With RPBE ΔSCF on r2SCAN+rVV10 geometries, we obtain for a surface Ir atom (bonded to 9 Ir, and to N of the adsorbate; 0.1 Å above the adsorbate-free surface's top heavy atom; one of 2 alike) beside reacted SiH(NMe2)3 (split into C6H18N3Si (on Ir) and H (on Ir)) on clean (111) surface of iridium (θ = 0.98 nm⁻²) (remark: its lab check passed, but had no case like this; other products may be lower) a BE(Ir 4f7/2) relative to the Fermi edge with single-line experimental calibration of 60.67 eV and an Ir 4f7/2 BE shift from the substrate signal of -0.14 eV.